First-principles data

formula	case	functional	remark	vacuum level difference between the polar faces (positive minus negative) [eV]
free-standing (001) slab of polar orthorhombic (Pca21) Hf0.5Zr0.5O2 with 6 cation layers	polar along c, alternating Hf/Zr cation planes, 26 Å² surface cell with 2 NH3 added per face, faces named after the polarization direction as cut	HSE06 on r²SCAN+rVV10 geometries	not checked against measurements; the film left that phase as it relaxed, and what it became depends on the search; sensitive to the arrangement of H	-0.01